We ran optB88-vdW on AgPF₆ (No. 225) and found that its calculated smallest direct gap is 3.078 eV.
When Pd₂Ni₄ZnCd₅ (No. 139) is calculated with PET-OMAD-S (machine-learned potential) (remark: without LO-TO splitting), the ω_max(Γ) is 232 1/cm.
We ran HSE06 on Ca₄ZnO₅ (No. 79) (strained +3.6% in shear between [001] and [110]) (remark: without LO-TO splitting) and found that its ω_max(Γ) is 455 1/cm.
When RhCu₂ (No. 139) is calculated with r2SCAN, the electronic density of states near the Fermi level (within about 0.2 eV) is 1.031 states/eV per atom, the average band velocity magnitude at EF is 3.269 10⁵ m/s, the ħω_p (directional average) is 5.940 eV, the Drude plasma frequency for light polarized in the basal plane is 6.577 eV, the intraband plasma frequency ωp (E ∥ c) is 4.396 eV and the directionally averaged resistivity–mean free path product is 7.221 10⁻¹⁶ Ω m².